First-principles data

With ωB97M-V//ωB97X-D3(BJ), we obtain for loss of Br⁺ from gas-phase SiClBr3⁺ leaving neutral SiClBr2 (remark: not checked against measurements) an energy change on dissociation at 0 K of 5.14 eV.
With ωB97M-V//ωB97X-D3(BJ), we obtain for the gas-phase dissociation CH2CHO⁻ → HCO + CH2⁻ (parent molecule: vinoxy radical) (remark: not checked against measurements) an energy change on dissociation at 0 K of 5.40 eV.
With ωB97M-V//ωB97X-D3(BJ), we obtain for the gas-phase dissociation NiCl2(NHMe2)⁺ (in loosely held pieces) → NiCl2⁺ + HNMe2 (remark: not checked against measurements; a ground state's spin is unsure; spin-contaminated) an energy change on dissociation at 0 K of 3.46 eV.
With ωB97M-V//ωB97X-D3(BJ), we obtain for the gas-phase dissociation InMe(NMe2)2⁺ → In(NMe2)2⁺ + CH3 (remark: not checked against measurements; a ground state's spin is unsure) an energy change on dissociation at 0 K of 2.14 eV.
Calculations on the gas-phase dissociation FeCpH(CO)⁻ → FeCp(CO) + H⁻ with ωB97M-V//ωB97X-D3(BJ) (remark: not checked against measurements) yield an energy change on dissociation at 0 K of 2.51 eV.
Calculations on removal of one neutral chlorine atom from RuCl(OH)⁺ in vacuum to leave Ru(OH)⁺ with ωB97M-V//ωB97X-D3(BJ) (remark: not checked against measurements) yield an energy change on dissociation at 0 K of 2.62 eV.
Calculations on the gas-phase dissociation RuCpH(CO)2⁺ → RuH(CO)2 + Cp⁺ with ωB97M-V//ωB97X-D3(BJ) (remark: not checked against measurements) yield an energy change on dissociation at 0 K of 5.11 eV.
With ωB97M-V//ωB97X-D3(BJ), we obtain for the gas-phase fragmentation of the Te(SH)⁻ anion to Te⁻ + SH (remark: not checked against measurements) an energy change on dissociation at 0 K of 2.36 eV.
With ωB97M-V//ωB97X-D3(BJ), we obtain for the gas-phase dissociation ZnH(NEtMe)⁺ → ZnH⁺ + NEtMe (remark: not checked against measurements) an energy change on dissociation at 0 K of 3.36 eV.
Calculations on loss of Cl⁺ from gas-phase POCl3⁺ leaving neutral POCl2 with ωB97M-V//ωB97X-D3(BJ) (remark: not checked against measurements) yield an energy change on dissociation at 0 K of 5.70 eV.
With ωB97M-V//ωB97X-D3(BJ), we obtain for SiF3(OSiH3)⁻(g) → SiF2(OSiH3)(g) + F⁻(g) (remark: not checked against measurements; the ion is at best metastable) an energy change on dissociation at 0 K of 3.19 eV.
With ωB97M-V//ωB97X-D3(BJ), we obtain for the gas-phase dissociation InMe(NMe2)⁻ → InMe + NMe2⁻ (remark: not checked against measurements) an energy change on dissociation at 0 K of 2.18 eV.
Calculations on the gas-phase dissociation Si(NEt2)(OMe)3⁺ → Si(NEt2)(OMe)2⁺ + OCH3 with ωB97M-V//ωB97X-D3(BJ) (remark: not checked against measurements) yield an energy change on dissociation at 0 K of 3.15 eV.
Calculations on the gas-phase dissociation GaH2(OiPr)⁺ → GaH(OiPr)⁺ + H with ωB97M-V//ωB97X-D3(BJ) (remark: not checked against measurements) yield an energy change on dissociation at 0 K of 1.06 eV.
With ωB97M-V//ωB97X-D3(BJ), we obtain for the gas-phase dissociation MoCp2H2⁺ → MoCpH2⁺ (rearranged) + Cp (remark: not checked against measurements) an energy change on dissociation at 0 K of 5.38 eV.
Calculations on SiCl2(C2H4)⁺ → C2H4⁺ + SiCl2 (gas phase) with ωB97M-V//ωB97X-D3(BJ) (remark: not checked against measurements) yield an energy change on dissociation at 0 K of 2.60 eV.